Computed values

| crystal | space group | functional | refractive index at 589 nm (across c) | refractive index at 589 nm (along c) |
|---|---|---|---|---|
| rhombohedral Li$_2$CsSbI$_6$ | No. 148 | r2SCAN+rVV10 shifted to the HSE06 gap | 2.33 | 2.24 |